Computed values

GGA-PBE gives Pd₂Si (P6₃/mmc, No. 194) (remark: doubtful: it includes the strain energy of another functional's geometry) a ΔHf of -0.43 eV atom⁻¹. Measurements on Pd2Si (P-62m) find a formation enthalpy of -240 kJ/mol (298 K).

LDA predicts that LaNdO₃ (P3m1, No. 156) has a ΔHf of -3.69 eV atom⁻¹.

r2SCAN+rVV10 gives Sn₃Mo₃C₄Ge₂ (P3m1, No. 156) a ΔHf of 0.55 eV atom⁻¹.

PET-MAD-S 1.6 (machine-learned potential) predicts that TiPt₃Si₄ (Pm, No. 6) has a ΔHf of -0.61 eV atom⁻¹.

GGA-PBE gives Hf₃NbO₈ (Amm2, No. 38) a ΔHf of -3.11 eV atom⁻¹.

WC gives a nanosheet of AsSbSeTe₂ a ΔHf of -0.09 eV atom⁻¹.

GGA-PBE predicts that PtRu₂NiSi₄ (Pm, No. 6) (remark: doubtful: it includes the strain energy of another functional's geometry) has a ΔHf of -0.64 eV atom⁻¹.

SevenNet-l3i5+D3(BJ) (machine-learned potential) gives TiSi₃O₈ (C2, No. 5) a ΔHf of -2.82 eV atom⁻¹.

PW91 predicts that AuCuSnBi (P3m1) has a ΔHf of -0.05 eV atom⁻¹.

PBE+D3(BJ) gives MoReS4 (P-3m1) a ΔHf of -0.71 eV atom⁻¹.

GGA-PBE predicts that La3YN (Pm-3m) has a ΔHf of -0.49 eV atom⁻¹.

TPSS gives HfCrN2 (P-6) (remark: not the ground state; doubtful: it includes the strain energy of another functional's geometry) a ΔHf of -0.91 eV atom⁻¹.

GGA-PBE predicts that Pt₆TiSi₂ (P-6, No. 174) (remark: doubtful: it includes the strain energy of another functional's geometry) has a ΔHf of -0.60 eV atom⁻¹.

revPBE gives ordered Mg₀.₅Zn₀.₅Sc₂O₄ (F-43m, No. 216) (remark: doubtful: it includes the strain energy of another functional's geometry) a ΔHf of -3.03 eV atom⁻¹.

GGA-PBE gives ordered Hf₀.₅Zr₀.₅O₂ (I4₁/a, No. 88) a ΔHf of -3.47 eV atom⁻¹.

GGA-PBEsol predicts that YSc₃InN₅ (R3m, No. 160) has a ΔHf of -1.56 eV atom⁻¹.